We ran PBEsol on hexagonal GaNbC2 [P6_3mc] (+3% biaxial strain in the (11-20) plane) and found that its perpendicular strain ε_⊥ along the (11-20) normal is -2.485 %.
When Li2CdMn3O8 [R-3m] (-3% biaxial strain in the (11-20) plane) is calculated with PBE, the perpendicular strain ε_⊥ along the (11-20) normal is 1.477 %.
When trigonal CdZnS2 [P3m1] (-2% biaxial strain in the (11-20) plane) is calculated with PBEsol, the perpendicular strain ε_⊥ along the (11-20) normal is 2.226 %.
We ran PBEsol on wurtzite SiC (-2% biaxial strain in the (11-20) plane) and found that its perpendicular strain ε_⊥ along the (11-20) normal is 0.790 %.
When rhombohedral SnGe4STe4 [R3m] (-1.5% biaxial strain in the (11-20) plane) is calculated with rev-vdW-DF2, the perpendicular strain ε_⊥ along the (11-20) normal is 0.736 %.
When hcp Ir (+1.5% biaxial strain in the (11-20) plane) is calculated with PBE, the perpendicular strain ε_⊥ along the (11-20) normal is -0.977 %.
We ran PBE on SnSi4Ge5 [R3m] (-2% biaxial strain in the (11-20) plane) and found that its perpendicular strain ε_⊥ along the (11-20) normal is 1.164 %.
When YAH (YAlO3) (+1.5% biaxial strain in the (11-20) plane) is calculated with PBE, the perpendicular strain ε_⊥ along the (11-20) normal is -1.444 %.
We ran PBEsol on hexagonal Sc2In [P6_3/mmc] (+0.5% biaxial strain in the (11-20) plane) and found that its perpendicular strain ε_⊥ along the (11-20) normal is -0.358 %.
We ran PBEsol on trigonal InBSb2 [P3m1] (+0.8% biaxial strain in the (11-20) plane) and found that its perpendicular strain ε_⊥ along the (11-20) normal is -0.892 %.
When rhombohedral InVC2 [R3m] (+4.5% biaxial strain in the (11-20) plane) is calculated with PBEsol, the perpendicular strain ε_⊥ along the (11-20) normal is -3.625 %.
When 4H-BaMnO3 [P6_3/mmc] (-1.5% biaxial strain in the (11-20) plane) is calculated with PBEsol (remark: not the ground state), the perpendicular strain ε_⊥ along the (11-20) normal is 1.016 %.
We ran r2SCAN on trigonal SnGe3 [P3m1] (+1.5% biaxial strain in the (11-20) plane) and found that its perpendicular strain ε_⊥ along the (11-20) normal is -0.688 %.
We ran PBEsol on trigonal TaGeSi [P3_212] (-1% biaxial strain in the (11-20) plane) and found that its perpendicular strain ε_⊥ along the (11-20) normal is 0.497 %.
We ran r2SCAN on rhombohedral InGaO3 [R3c] (+0.8% biaxial strain in the (11-20) plane) and found that its perpendicular strain ε_⊥ along the (11-20) normal is -0.629 %.
We ran PBE on rhombohedral V2MnCoAs2 [R3m] (-4.5% biaxial strain in the (11-20) plane) and found that its perpendicular strain ε_⊥ along the (11-20) normal is 3.830 %.
When hexagonal HfMoN2 [P-6m2] (+0.5% biaxial strain in the (11-20) plane) is calculated with PBEsol, the perpendicular strain ε_⊥ along the (11-20) normal is -0.441 %.
When HfZr5N6 [P-6m2] (-2.4% biaxial strain in the (11-20) plane) is calculated with PBE, the perpendicular strain ε_⊥ along the (11-20) normal is 1.400 %.
When hexagonal Ag9InSn2 [P-6m2] (+2.4% biaxial strain in the (11-20) plane) is calculated with PBE, the perpendicular strain ε_⊥ along the (11-20) normal is -2.837 %.
We ran PBEsol on ZrNiAl-type HfRuP (-3% biaxial strain in the (11-20) plane) and found that its perpendicular strain ε_⊥ along the (11-20) normal is 2.897 %.
We ran PBEsol on hexagonal AgYO2 [P6_3/mmc] (-1% biaxial strain in the (11-20) plane) and found that its perpendicular strain ε_⊥ along the (11-20) normal is 0.854 %.
We ran PBEsol on hexagonal Y2MnCoO6 [P-6m2] (+1% biaxial strain in the (11-20) plane) (remark: not the ground state) and found that its perpendicular strain ε_⊥ along the (11-20) normal is -1.059 %.
We ran PBE on hcp Os (+2% biaxial strain in the (11-20) plane) and found that its perpendicular strain ε_⊥ along the (11-20) normal is -1.042 %.
We ran PBE on trigonal SnSi4C5 [P3m1] (+1.5% biaxial strain in the (11-20) plane) and found that its perpendicular strain ε_⊥ along the (11-20) normal is -0.489 %.